Computed values

PET-OMat-S (machine-learned potential) run on Al1 Ba1 Ga1 S4 (P4/nbm) finished: average volume per atom = 26.8 A^3/atom
PET-MAD-S 1.6+D3(BJ) (machine-learned potential) run on Br2 H1 La1 (R3m) finished: average volume per atom = 25.5 A^3/atom